Computed values

Within TASK on r²SCAN geometries, MgZnO2 (Pmc21) with 12.5% of the Zn sites occupied by Mo (2.6×10²¹ cm⁻³) (ordered alloy, neutral dopant supercell, cell not relaxed after doping (undoped r2SCAN lattice), m site, no spin-orbit) (remark: not checked against measurements; the host is distorted throughout the cell; another form is close in energy, and other methods may prefer it; the valence band edge is ill-defined) is found to have a theoretical mean energy of the majority-spin Mo d level in the gap relative to the VBM of 2.17 eV, a theoretical E_min(Mo d, majority spin, gap) − E_VBM of 1.75 eV, a theoretical top of the majority-spin Mo d impurity band in the band gap, measured from the valence band maximum of 2.25 eV, an occupation of the majority-spin Mo d level in the band gap of 100 % and a Mo-projected weight of the spin-majority Mo d gap state of 67 %.